With DFT-PBEsol, we obtain for fcc Cu Σ5(210)[001] STGB (P on a host site at the boundary) (30-site bicrystal, 3.6 Å wide at its narrowest, GBs every 12 Å, one P atom per 0.14 nm² of GB, strained along the GB normal at 0 K with lateral lattice constants fixed, ε = 0 at the pristine bicrystal length, positive = tensile) a normal component of stress at 0% extension of 2.5 GPa, a normal component of stress at 3% extension of 7.9 GPa, a normal component of stress at 6% extension of 12.0 GPa, a normal component of stress at 9% extension of 14.8 GPa, a normal component of stress at 10.5% extension of 15.9 GPa and a normal component of stress at 11.25% extension of 16.4 GPa.